1. GeO₂/Ge(001), O atom (bonded to 2 Ge at 1.75 to 1.78 Å with an angle of 135°; 3.6 Å from the defect's centre; 0.8 Å into the amorphous GeO2 from the interface) at a Ge dangling bond (backed by three Ge) (charge -1; 1.3 Å into the Ge from the interface) in a stack: HSE06 ΔSCF (remark: atoms' shifts narrowly missed their lab check; one small model of the interface) O 1s XPS peak shift toward higher binding energy from the average position inside the amorphous GeO₂ before the defect is introduced -1.60 eV
2. reaction of surface-bound NH₃ with one fluorine adatom to yield NH₂ and HF, both adsorbed, on the Si-terminated (210) face of HfSi (b axis shortest, a axis longest): RPBE//rev-vdW-DF2 activation energy E_a (reference: reactants adsorbed separately) 2.10 eV
3. hydrogen interstitial close to the amorphous Al₂O₃/amorphous Si₃N₄ interface, d = 4.0 Å from interface 2 into a-Si₃N₄, bonding: 1 N (q = +1), 1 N (q = -1): r2SCAN (remark: one site in one model; the H stays a proton, with its electrons on the stack's own atoms; the same calculation in HSE06 missed its lab check) Fermi level above the amorphous Si₃N₄ VBM at which charge states +1 and -1 have equal formation energy 2.15 eV
4. [Ru(C₂O₄)₂(OH)(H₂O)]²⁻ in aqueous solution, octahedral, doublet, ligand bound by 4 carboxyl O; ligand, in any protonation state: oxalate: B3LYP-D4/C-PCM with no outer waters r(O–H) for the most positive H 0.972 Å, ZPVE 240.9 kJ/mol, co-ordination number of the ruthenium centre 6